First-principles data

[r²SCAN+rVV10] Rb2Co3Se4 (Fmmm): total magnetic moment per atom = 0.00 Bohr magnetons per atom
[r²SCAN+rVV10] PbIBr (Pnma): n-type DOS effective mass = 1.9 m_0, effective density of states in the conduction band at 300 K = 6.4e+19 cm^-3, energy separation to the next conduction band = 0.00 eV, effective mass (holes) = 0.76 m_0, density of states effective mass of holes = 1.3 m_0, effective density of states at the valence band edge at 300 K = 3.6e+19 cm^-3
[r2SCAN] Mg3AgZn8 (P3m1, trigonal): product of resistivity and electron mean free path along the least favourable axis = 16.6 ×10⁻¹⁶ Ω m²
[r²SCAN+U] SrFeF5 (Cm): mean-field transition temperature T_MF = 183 K, Θ_CW = -183 K, spin-wave bandwidth = 19 meV, highest magnon speed = 11 km/s
[r²SCAN+rVV10] C22H14BrN3 (Cc): energy above the hull (EAH) = 248 meV per atom, cohesive energy (E_coh) = 5.40 eV/atom, density ρ = 1.59 g/cm^3
[r2SCAN] NbAuGaAl (Pmmm): Fermi-level density of states = 0.22 per eV per atom
[r2SCAN] La3NiC4 (C2/m): G-modulus = 27.6 GPa, tensile modulus = 75.2 GPa, negative ratio of transverse to axial strain = 0.36, density ρ = 6.29 g/cm^3, B = 88.7 GPa, Ranganathan–Ostoja-Starzewski anisotropy index = 6.8
[r²SCAN+rVV10] SrAg2IrBr8 (P2/m): V/N = 28.0 A^3/atom